Calculated properties

Co2GaGe2 [P-3m1]; PBEsol (remark: without LO-TO splitting); top optical phonon: 308 cm⁻¹